Computed values

compound  symmetry  system  method  remark  specific surface energy [J/m²]
ordered TaW0.8Mo0.2  P4/mmm  (101) face, 12.6 Å thick film  r2SCAN+SOC  doubtful: it includes the strain energy of another functional's geometry  3.60
Au2CuSn4  C2/m  (110) face, 11.6 Å thick film  PET-MAD-S 1.6 (machine-learned potential)  -  0.73
SrZnOTe  P6_3mc  (11-20) face, 6.2 Å thick film  HSE06  -  0.46
TaRhAl2  P4/mmm  (110) surface, 12.4 Å film  PET-MAD-S 1.6 (machine-learned potential)  -  2.14
rock-salt TmAs  Fm-3m  (110) surface, 6.1 Å film  PBEsol+SOC  -  1.27
CdZn2S2Se  P63mc  (10-10) surface, 3.4 Å film  SevenNet-l3i5 (machine-learned potential)  -  0.23
Pd2PtGe2  Cmc2_1  (010) face, 20.4 Å thick film  r²SCAN  -  0.99
La3Pt2NiZnSn2  Amm2  (010) surface, 19.4 Å film  r²SCAN  -  1.02
CdZn3S2Se2  Cm  (010) face, 7.9 Å thick film  r²SCAN  -  0.43
Rb2LiVS4  Fddd  (010) face, 9.8 Å thick film  PBEsol  -  0.24
V3Ru3Ga2  R3m  (11-20) face, 8.4 Å thick film  PBEsol  -  2.45
ZrCo2Ni4  I4/mmm  (101) surface, 11.0 Å film  r²SCAN  doubtful: it includes the strain energy of another functional's geometry  2.38